Simulation summary

[DFT-PBE] ZrSi₃C₂Ge₂ [No. 156]: formation energy from the elements = 0.13 eV per atom